First-principles data

Crystal & Space group & Functional & V/N [A^3/atom] \\
\hline
WCo5 & P-62m & DFT-r2SCAN & 11.3 \\